First-principles data

Calculations on randomly placed Cu atoms on Ir sites in Ir (space group Fm-3m) (12.0 per 100 lattice sites) with PBEsol yield a root-mean-square displacement of the atoms from their lattice sites of 0.02 Å and a largest principal strain against the perfect crystal at equal volume (in any cell, uncertain by up to 2 points) of 0.1 %.

Calculations on chemical (antisite) disorder in platinum dialuminide (space group #225) (LRO parameter 0.00, ordered = 1, random = 0) with PBEsol (remark: the lattice partly rebuilt itself on relaxing; a cell changed shape, which a film might not allow) yield a root-mean-square displacement of the atoms from their lattice sites of 1.42 Å and a largest principal strain against the perfect crystal at equal volume (in any cell, uncertain by up to 2 points) of 9.0 %.

With PBEsol, we obtain for S randomly substituted for N in zirconium(III) nitride (space group #225) (N-site fraction 6%, overall site fraction 2.9/100) a root-mean-square displacement of the atoms from their lattice sites of 0.08 Å and a largest principal strain against the perfect crystal at equal volume (in any cell, uncertain by up to 2 points) of 0.3 %.

With PBEsol, we obtain for Ir randomly substituted for Cu in copper dialuminide (space group #140) (Cu-site fraction 36%, overall site fraction 11.9/100) a root-mean-square displacement of the atoms from their lattice sites of 0.09 Å and a largest principal strain against the perfect crystal at equal volume (in any cell, uncertain by up to 2 points) of 1.8 %.

Calculations on Sb randomly substituted for Al in nickel monoaluminide (space group #221) (Al-site fraction 24%, overall site fraction 11.8/100) with PBEsol (remark: a cell changed shape, which a film might not allow) yield a root-mean-square displacement of the atoms from their lattice sites of 0.21 Å and a largest principal strain against the perfect crystal at equal volume (in any cell, uncertain by up to 2 points) of 3.2 %.

Calculations on Sn randomly substituted for Si in titanium disilicide (space group #70) (Si-site fraction 18%, overall site fraction 11.9/100) with PBEsol yield a root-mean-square displacement of the atoms from their lattice sites of 0.12 Å and a largest principal strain against the perfect crystal at equal volume (in any cell, uncertain by up to 2 points) of 0.5 %.

Calculations on Cu randomly substituted for Co in cobalt disilicide (space group #225) (Co-site fraction 36%, overall site fraction 12.1/100) with PBEsol yield a root-mean-square displacement of the atoms from their lattice sites of 0.06 Å and a largest principal strain against the perfect crystal at equal volume (in any cell, uncertain by up to 2 points) of 0.4 %.